Simulation summary

Si [Fd-3m], cleavage through a sheet of In on Si sites in the (111) plane, 1.95 In per nm² or 1 per 4 primitive cells of the plane, neutral cell, cut between atomic planes 2.36 Å apart
functional: r2SCAN meta-GGA
remark: on a k-mesh that may miss the band edges
computed E$_g$ (rigid opening δ = 2.2 Å): 0.00 eV

hafnium dioxide [#14], baddeleyite-type, a < b < c setting, β = 100°, fully relaxed uniaxial tension in the [10$\bar{1}$] direction
functional: HSE06 on r2SCAN geometries
remark: on a coarse k-mesh that may miss the band edges
E$_g$ at σ$_{max}$(r2SCAN): 5.53 eV

zirconium oxide [#137], tetragonal structure, in shear on (011) along [100], other stresses relaxed
functional: r2SCAN meta-GGA
remark: on a k-mesh that may miss the band edges
computed E$_{gap}$ (shear strain = 4.4%): 4.63 eV
computed E$_{gap}$ (shear strain = 5.2%): 4.65 eV
computed E$_{gap}$ (shear strain = 7%): 4.73 eV

InP [F-43m], under a constant hydrostatic pressure of 8 GPa, in tension along [111], other stresses relaxed, stress and strain counted from the hydrostatic state
functional: HSE06 on r2SCAN geometries
remark: on a coarse k-mesh that may miss the band edges
E$_g$ at σ$_{max}$(r2SCAN): 0.00 eV

germanium [#227], relaxed [100] tensile loading at a fixed hydrostatic pressure of 4 GPa, with the pressurized crystal as the stress and strain reference
functional: r2SCAN meta-GGA
remark: on a k-mesh that may miss the band edges
computed band-gap energy at 0% tensile elongation: 0.59 eV
computed band-gap energy at 1% tensile elongation: 0.53 eV
computed band-gap energy at 2.5% tensile elongation: 0.44 eV
computed band-gap energy at 5% tensile elongation: 0.24 eV
computed band-gap energy at 7.5% tensile elongation: 0.00 eV
computed band-gap energy at 10% tensile elongation: 0.00 eV

gallium(III) arsenide [#216], ordered alloy formed by replacing 1 out of every 8 As atoms with Si, neutral Ga$_8$As$_7$Si supercell, space group F$\bar{4}$3m, uniaxial tension along [111], all other stress components relaxed
functional: HSE06 on r2SCAN geometries
remark: on a coarse k-mesh that may miss the band edges
band gap at the r2SCAN peak stress (highest occupied to lowest unoccupied level, zero if the solute adds carriers): 0.00 eV

Σ25 (430)[001] symmetric tilt grain boundary in rock-salt MgO
functional: HSE06 hybrid DFT
remark: from thin grains and few k-points, so it can be tenths of an eV off; the two grains' band edges are offset, which narrows the gap; may depend on the cell's size
computed band gap: 5.31 eV
highest occupied level relative to the bulk valence band maximum: 0.65 eV
lowest empty level relative to the bottom of the bulk conduction band: -0.54 eV

C [Fd-3m], under a constant hydrostatic pressure of 8 GPa, in tension along [111], other stresses relaxed, stress and strain counted from the hydrostatic state
functional: r2SCAN meta-GGA
remark: on a k-mesh that may miss the band edges
computed band-gap energy at 0% tensile elongation: 4.40 eV
computed band-gap energy at 1% tensile elongation: 4.37 eV
computed band-gap energy at 2.5% tensile elongation: 4.31 eV
computed band-gap energy at 5% tensile elongation: 4.20 eV
computed band-gap energy at 7.5% tensile elongation: 3.72 eV
computed band-gap energy at 10% tensile elongation: 2.70 eV

silicon nitride [#176], structure type β-Si$_3$N$_4$, shear loading on (01$\bar{1}$0) parallel to [0001], other σ$_{ij}$ = 0
functional: HSE06 on r2SCAN geometries
remark: on a coarse k-mesh that may miss the band edges
E$_g$ at σ$_{max}$(r2SCAN): 4.84 eV

rutile TiO$_2$ (301)[010] symmetric tilt grain boundary
functional: HSE06 hybrid DFT
remark: from thin grains and few k-points, so it can be tenths of an eV off; may depend on the cell's size
computed band gap: 3.56 eV
highest occupied level relative to the bulk valence band maximum: -0.09 eV
lowest empty level relative to the bottom of the bulk conduction band: 0.08 eV